First-principles data

| Compound | Symmetry | System | Method | Remark | DOS near EF (about ±0.2 eV) [states/eV per atom] | Largest atomic spin magnetic moment [μB] |
|---|---|---|---|---|---|---|
| MoFe2Al(110) surface | Fm-3m, #225 | 8.2 Å thin film | LDA | not the ground state | 0.925 | 0.000 |